Simulation summary

crystal; case; functional; remark; bulk-to-segregation-site energy difference for the solute, substitutional in bulk CuAl2 as reference (negative = exothermic segregation) [eV]
germanium substituting for aluminum at the Σ5 (310)[001] symmetric tilt grain boundary in θ-CuAl2; Al substitutional site, 3.5 Å off the boundary plane, 1 solute/0.91 nm²; DFT (r2SCAN); not checked against measurements; -0.02